Computed values

* NbSi2 in P6222, interstitial O, under 1 bar of O2, if no compound forms: DFT-r2SCAN (remark: not checked against measurements) base-10 logarithm of the solid solubility of oxygen at 400 °C in atoms per matrix atom -2.0, base-10 logarithm of the solid solubility of oxygen at 800 °C in atoms per matrix atom -3.0